DFT results

formula, symmetry, theory, remark, result
Pd (palladium), -, LDA (VWN), -, average Fermi velocity 2.979 10⁵ m/s
CeS (cerium monosulfide), "Fm-3m, #225", r2SCAN meta-GGA, -, average Fermi velocity 1.345 10⁵ m/s
L12 TaCo3, Pm-3m, GGA-PBEsol, -, average Fermi velocity 2.639 10⁵ m/s
Ga (elemental gallium), "Cmce, #64", GGA-PBE, doubtful, average Fermi velocity 7.248 10⁵ m/s
AlGaSb2, "Cm, #8", r2SCAN meta-GGA, doubtful, average Fermi velocity 10.12 10⁵ m/s
InP (indium monophosphide), "P4/nmm, #129", LDA (VWN), -, average Fermi velocity 3.894 10⁵ m/s
Ag3Pt, Pm-3m, PBE+SOC, -, average Fermi velocity 7.693 10⁵ m/s
RhCo, P-6m2, GGA-PBEsol, -, average Fermi velocity 3.296 10⁵ m/s; isotropic shear modulus μ (Hill approximation) 126.6 GPa; Hill Young's modulus EH 323.8 GPa; stiffness matrix element C11 441.6 GPa; stiffness matrix element C12 168.0 GPa; stiffness matrix element C13 133.5 GPa
InBi, P4/nmm, GGA-PBEsol, -, average Fermi velocity 6.478 10⁵ m/s
CdHf, "P4/nmm, #129", GGA-PBEsol, doubtful, average Fermi velocity 4.525 10⁵ m/s
CrB-type calcium monosilicide, -, revPBE, doubtful, average Fermi velocity 3.521 10⁵ m/s
Ti2SeS, "Imm2, #44", rev-vdW-DF2, doubtful, average Fermi velocity 2.497 10⁵ m/s